Simulation summary

ZnK3Rb3F8 (R-3m); r2SCAN shifted to the HSE06 gap; absorption threshold for vertical transitions at α = 1 μm⁻¹: 7.34 eV; calculated E_onset − E_g: 0.85 eV; absorption threshold for vertical transitions at α = 10 μm⁻¹: 9.43 eV; absorption coefficient at 589 nm from direct transitions: 0.00 per μm; ideal solar cell efficiency for a 0.5 μm thick absorber with direct absorption only: 0.0 %
Rh2MgY (P4/mmm); r²SCAN; mean Bader atomic volume of yttrium: 13.9 Å³; mean Bader atomic volume of magnesium: 5.5 Å³; mean Bader atomic volume of rhodium: 24.9 Å³